At the r²SCAN level, intermetallic La3Ni2Cu4 [C2/m, no. 12] shows a real part of the dielectric function at 633 nm of -4.2 and an imaginary part of the dielectric function at 633 nm of 18.

According to r²SCAN, the terbium ruthenium silicide TbRu2Si2 [I4/mmm, no. 139] has an interband ε_2 at 0.5 eV of 38, an interband ε_2 at 0.75 eV of 31, an interband ε_2 at 1 eV of 18, an interband ε_2 at 1.25 eV of 15, an interband ε_2 at 1.5 eV of 9.5 and an interband ε_2 at 2 eV of 15.

According to r²SCAN, intermetallic Ti5RuIr4 [P4/mmm, no. 123] has a real part of the dielectric function at 633 nm of 13 and an imaginary part of the dielectric function at 633 nm of 17.

At the r²SCAN level, LiSrGdS3 [C2/m] shows a nearest-neighbour Li–S distance of 2.50 angstrom, a nearest-neighbour Gd–S distance of 2.73 angstrom and a nearest-neighbour Sr–S distance of 2.97 angstrom.